Calculated properties

r2SCAN+rVV10 on rescaled PBEsol geometries predicts that the step along the [-12-10] direction, of the type produced by an offcut toward (0001), on the (10-11)-oriented surface of cobalt metal (Co) (P6$_{3}$/mmc, No. 194) (monolayer-high step on the unreconstructed (20-23) vicinal surface, 10.0 Å wide terraces with closely spaced top two planes, PBEsol minimum-energy edge termination with 7-fold coordinated Co as its least coordinated atom) (remark: this method missed its lab check; a single point with large forces left, so relaxing it would change the energy; depends on the convention for the terraces' area, here their perpendicular projection) has a ledge formation energy per edge repeat unit of 239 meV and a step energy per unit length of 96.8 meV/Å.